Computed values

* C₁₈H₈F₂S₂ [P2₁/c, monoclinic]: HSE06 calculated band-gap energy 3.16 eV